{"formula": "hexagonal BaHgSi", "sg": "P63/mmc, No. 194", "xc": "r²SCAN+rVV10", "cell volume per atom [Å3/atom]": 29}
{"formula": "monoclinic Al3FeO6", "sg": "Cm, No. 8", "xc": "r2SCAN", "total magnetic moment per atom [μB per atom]": 0.0}
{"formula": "Na2DyInSe4", "sg": "R-3m", "xc": "HSE06", "remark": "4f levels left out", "theoretical direct band gap [eV]": 2.41}
{"formula": "cubic BaO4Yb3", "sg": "Pm-3m, No. 221", "xc": "r2SCAN", "theoretical bandgap [eV]": 0.0}